DFT results

Calculations on tetragonal Mo5Ti3 in P4/mmm, #123 ((110)-plane biaxial strain: +1.2%) with HSE06 yield a DOS within ~0.2 eV of EF of 0.870 states/eV per atom, a strain energy of 0.955 meV/atom and an average of the two in-plane principal stresses (tension taken as positive) of 2.075 GPa.

Calculations on Ba2CoPO6 in Fm-3m (spins alternating (001) planes) with TASK yield a maximum local spin moment of 2.963 Bohr magnetons.

Calculations on monoclinic Ga2Al2ScN5 in C2, #5 with MACE-MPA-0 (machine-learned potential) yield a mean atomic volume of 11.8 Å3/atom.

Calculations on Bi2Sb2STe5 in R3m (+2% uniaxial strain along [11-20]) with HSE06+D3 yield a c of 60.54 angstrom, a D_calc of 6.894 g/cm3, a mean distance to the closest neighbouring atom of 2.974 angstrom, a smallest first-neighbour distance of bismuth of 2.739 angstrom, a maximum distance from Bi to its first-shell neighbors of 3.212 angstrom and an average lateral strain of -0.671 %.

With r2SCAN+SOC, we obtain for tetragonal Ir2FeMo in P4/mmm, #123 (+2.4% uniaxial deformation along [001]) a DOS within ~0.2 eV of EF of 0.661 states/eV per atom, a mean Fermi velocity ⟨vF⟩ of 4.116 10⁵ m/s, a strain energy of 10.10 meV/atom and a stress along the uniaxial loading direction (positive for tension) of 9.788 GPa.

Calculations on tetragonal Al5Co4Ir in P4/mmm, #123 with r2SCAN+rVV10 yield a mean atomic volume of 11.7 Å3/atom.

Calculations on C12H16NiO2Te8 in P-1 with r2SCAN+D3(BJ) yield a DOS within ~0.4 eV of EF of 0.163 states/eV per atom.

With r2SCAN+D3(BJ), we obtain for triclinic C4H9NO2Se in P-1, #2 (+0.5% uniaxial deformation along [010]) a maximum distance from Se to its first-shell neighbors of 1.467 angstrom and an average lateral strain of -0.124 %.

Calculations on rhombohedral COSe in R3m, #160 ((10-10)-plane biaxial strain: +3%) with r2SCAN+D3(BJ) yield a calculated electronic band gap of 4.41 eV.

With r2SCAN, we obtain for Ga4In3P5As2 in R3m (-3% biaxial strain in the (0001) plane) a lattice constant a of 3.911 angstrom, a c of 70.53 angstrom, a D_calc of 4.948 g/cm3, a mean distance to the closest neighbouring atom of 2.398 angstrom, a smallest first-neighbour distance of phosphorus of 2.341 angstrom and a maximum distance from P to its first-shell neighbors of 2.548 angstrom.

With PBEsol, we obtain for rhombohedral TlLiKSb in R3m, #160 an enthalpy of formation of -0.37 eV per atom.

With MACE-MPA-0 (machine-learned potential), we obtain for monoclinic NbCrN2 in Cm, #8 a G_VRH of 115.8 GPa, a Young's modulus (Voigt–Reuss–Hill average) of 301.7 GPa, a Γ-point frequency of the computational cell's topmost phonon branch of 501.8 cm^-1, a ν (Hill average) of 0.303, a vL (polycrystal) of 7.480 km/s and an isotropic aggregate VS of 3.979 km/s.

Calculations on hexagonal Cd3Ru2Y in P6/mmm, #191 (pressurized to 5 GPa) with r2SCAN yield a mean atomic volume of 19.1 Å3/atom.

With PBEsol, we obtain for cubic AlMnRuZr in F-43m, #216 (+1.6% uniaxial deformation along [001]) a mL (most magnetic element) of 0.073 Bohr magnetons, a strain energy of 1.849 meV/atom and a stress along the uniaxial loading direction (positive for tension) of 2.502 GPa.

Calculations on orthorhombic GaMn5 in Cmmm, #65 ((001)-plane biaxial strain: +0.5%) with MACE-MPA-0 (machine-learned potential) (remark: doubtful: it relaxed to a cell whose proportions differ from the given one's by over 8%) yield a strain energy of 0.482 meV/atom and an average of the two in-plane principal stresses (tension taken as positive) of 1.290 GPa.

Calculations on triclinic C28H12F4N4O2S2 in P-1, #2 (pressurized to 3 GPa) with r2SCAN+D3(BJ)-ATM (remark: doubtful) yield an average electron effective mass of 1.33 m_0.

Calculations on HfZr7 in Immm (-1.2% biaxial strain in the (100) plane) with SCAN+rVV10 yield a DOS within ~0.2 eV of EF of 0.989 states/eV per atom.

Calculations on orthorhombic PbCdAu6 in Pmm2, #25 with r2SCAN (remark: without LO-TO splitting) yield a highest optical phonon frequency at Γ of 142 cm^-1.

Calculations on Mo2WAl in P4/mmm with SCAN yield a mean atomic volume of 15.3 Å3/atom.

With r2SCAN+rVV10, we obtain for orthorhombic Mo5NbTa6 in Immm, #71 a DOS within ~0.4 eV of EF of 0.842 states/eV per atom.

With HISS, we obtain for Nb4Mo3Ni2 in P-3m1 a calculated electronic band gap of 0.00 eV.

Calculations on FrK2AgAu2Sb2 in C2/m with r2SCAN+SOC yield an average electron effective mass of 0.25 m_0.

With PBEsol, we obtain for trigonal Fe4MoTa in P-3m1, #164 ((0001)-plane biaxial strain: -1.2%) (remark: doubtful) an out-of-plane strain normal to (0001) of 1.021 %.

Calculations on orthorhombic Ir2TaYSb2 in Pmn21, #31 with BLYP (remark: doubtful: it includes the strain energy of another functional's geometry) yield an enthalpy of formation of -0.73 eV per atom.